First-principles data

Q: What does PBEsol give for RbCuScN2 (P-4m2) (+3% uniaxial strain along [100], other dimensions held)?
A: The magnetic moment per atom is 0.00 μB/atom.

Q: What does MACE-MPA-0 (machine-learned potential) give for SnGeSeTe (#160)?
A: The volume per atom is 28.6 A^3/atom.

Task: estimate the PBE result for Cu₄MgO₅ (#166).
Answer: E_form -0.86 eV atom⁻¹

Task: estimate the PET-OMat-S (machine-learned potential) result for a sheet of GeSe (-1% biaxial strain in its plane).
Answer: strain energy per atom 1.573 meV atom⁻¹ and average in-plane stress (tensile positive) -0.441 N/m

Q: What does PBE give for Sc₂SiO₅ (#36)?
A: The volume per atom is 11.7 A^3/atom.

Task: estimate the HSE06@PBE result for Zn₄S₃Se (#156) (at 4.5 GPa).
Answer: calculated minimum direct band gap 2.979 eV

Q: What does PBEsol give for Ge2SiC (Cm) (+3% uniaxial strain along [001])?
A: The density of states N(E) averaged over approximately EF ± 0.2 eV is 0.114 states/eV per atom, the strain energy per atom is 6.493 meV atom⁻¹ and the applied uniaxial stress (σ > 0 for tension) is 4.311 GPa.

Task: estimate the LDA (VWN) result for Ta₃WSe₂Te₆ (#156) (remark: doubtful).
Answer: density of states N(E) averaged over approximately EF ± 0.4 eV 0.631 states/eV per atom